{"compound": "bare Ir(111)", "system": "Cl atom (in Cl2Si; bonded to Si, and to Ir of the surface) of reacted Si2Cl6 (split into Cl2Si (on Ir), Cl3Si (on Ir) and Cl (on Ir)), coverage 0.98 per nm²", "method": "RPBE ΔSCF on r²SCAN+rVV10 geometries", "remark": "not checked against measurements; other products may be lower", "core-level Cl 2p3/2 binding-energy shift (relative to Cl bonded to Si in gaseous Si2Cl6, after adding the adsorbate-free surface's work function) [eV]": -2.20}
{"compound": "a shorted capacitor of tetragonal (P4mm) KNbO3 (001) between Ag(001) electrodes", "system": "17 cation planes thick, ending in KO, fcc Ag strained to fit the film, abrupt single-domain model", "method": "PBEsol on r²SCAN+rVV10 geometries", "remark": "the same calculation in r2SCAN+rVV10 missed its lab check; sensitive to the k-mesh; carriers spilled into the film in r2SCAN+rVV10, so barriers and fields reflect a pinned band edge, not the interface; includes any change in the interface's bonding", "change in the electron barrier on polarization switching (pointing away from the electrode minus toward it) [eV]": 0.63}
{"compound": "gas-phase GeCl3⁺ production via e⁻ + GeCl3(OH) → GeCl3⁺ + OH + 2e⁻", "method": "B2GP-PLYP-D3(BJ)//ωB97X-D3(BJ)", "remark": "not checked against measurements", "thermochemical threshold energy at 0 K [eV]": 12.61}
{"compound": "amorphous InGaZnO4", "system": "In atom (bonded to 5 O; 2.71 Å from the defect) at an O vacancy holding two H (charge +2; as one H on metal and a hydroxyl; the missing O was bonded to 2 In, 1 Ga and 1 Zn; nearest metals Ga at 2.0 Å, In at 2.2 Å, Zn at 2.5 Å, In at 2.5 Å and Zn at 3.2 Å)", "method": "HSE06 on r²SCAN geometries", "remark": "such values missed their lab check, which had only other elements; a learned potential made the glass", "quadrupole coupling C_Q of ¹¹⁵In [MHz]": 325}
{"compound": "clean, atomically flat MnP-type NiSi(010) surface", "system": "(1×1) slab", "method": "LAK + Boltzmann transport", "remark": "the same calculation in r2SCAN missed its lab check on pure metals", "diffuseness 1 - p of electron scattering (share of drift momentum lost, 0 if specular)": 0.379, "added resistivity times thickness per surface of a thick film (averaged over current directions) [μΩ cm nm]": 8.25, "added resistivity times thickness per surface of a thick film (current along [100]) [μΩ cm nm]": 4.91, "added resistivity times thickness per surface of a thick film (current along [001]) [μΩ cm nm]": 11.58, "diffuseness 1 - p of electron scattering (share of drift momentum lost, 0 if specular) (before relaxation)": 0.317, "added resistivity times thickness per surface of a thick film (if it were fully diffuse) [μΩ cm nm]": 21.75}
{"compound": "gaseous SbEt3⁺", "system": "doublet, cation of: triethylantimony", "method": "ωB97X-D3(BJ)", "Sb-C distance (center to ligand) [Å]": 2.118, "smallest C-Sb-C angle [degrees]": 108, "largest C-Sb-C angle [degrees]": 109}
{"compound": "Si", "system": "complex of As at a substitutional site and an interstitial C atom, charge 0, spin 1/2, about Cs symmetry, nucleus: Si with 1 C at 1.86 Å and 3 Si at 2.32 to 2.43 Å, 1.86 Å from the atom with the most spin", "method": "PBEsol on HSE06 geometries", "remark": "sensitive to the k-mesh; the isotropic part lacks core polarization", "isotropic ²⁹Si hyperfine coupling a [MHz]": 16.0, "axial ²⁹Si hyperfine coupling b (A∥ = a + 2b) [MHz]": 0.42}
{"compound": "rutile-structured TiO2 with 2 aluminum substituted for titanium and 1 missing oxygen atom per 8 formula units", "system": "(101) epilayer commensurately strained on SnO2, most stable atomic arrangement identified, sp. gr. P1", "method": "HSE06 on r²SCAN+rVV10 geometries", "remark": "not checked against measurements", "calculated band gap [eV]": 3.83}
{"compound": "aqueous cleavage of the Si-O bond of SiH(OH)2-OSiH3 (a cluster model of hydrogen silsesquioxane) by acid hydrolysis with H3O⁺", "system": "associative attack at 1 molar etchant, with 3 more water molecules included explicitly", "method": "B3LYP-D4/C-PCM", "remark": "this method missed its lab check; probably too high, as the hydronium must stay beside the bond", "Gibbs energy rise at 25 °C (between the two points that set ωB97M-V's barrier) [kJ/mol]": 93.4}
{"compound": "gaseous ZrCpI3", "method": "PBE0-D3(BJ)", "shortest Zr-C distance (centre to ligand) [Å]": 2.477, "longest Zr-C distance (centre to ligand) [Å]": 2.486, "Zr-I distance (centre to ligand) [Å]": 2.724, "intrinsic atomic orbital charge on the central Zr [e]": 0.97, "Bader charge on the central Zr [e]": 2.01}
{"compound": "bare Cu(111)", "system": "N atom (in C3H11AlN; bonded to 3 C and Al) of reacted AlH3(NMe3) (split into C3H11AlN (on Cu) and H (on Cu)), coverage 1.14 per nm²", "method": "r²SCAN ΔSCF on r²SCAN+rVV10 geometries", "remark": "not checked against measurements; other products may be lower; the hole is probably overscreened in this small cell", "core-level N 1s binding-energy shift (relative to N bonded to 3 C and Al in gaseous AlH3(NMe3), after adding the adsorbate-free surface's work function) [eV]": -0.31, "final-state (screening) part of the N 1s shift (relative to N bonded to 3 C and Al in gaseous AlH3(NMe3), after adding the adsorbate-free surface's work function) [eV]": -1.76}
{"compound": "TaN", "space_group": "P-62m", "system": "O trapped at a vacancy of N, O next to 5 Ta", "method": "r2SCAN meta-GGA", "remark": "not checked against measurements", "binding energy of interstitial O to the vacancy (positive if they attract, without zero-point energy) [eV]": 1.99, "binding energy of interstitial O to the vacancy (positive if they attract, with zero-point energy) [eV]": 2.02}